Computed values

Calculations on K3VO4 (I-42m, tetragonal) with r2SCAN+D3 yield a calculated density of 2.66 g/cm³ and an energy relative to competing phases of 44 meV/atom.
Calculations on Ca2Ni5O8 (Immm, orthorhombic) with r2SCAN+U yield a calculated density of 5.33 g/cm³, an energy relative to competing phases of 265 meV/atom and a DOS at E_F of 0.43 per eV per atom.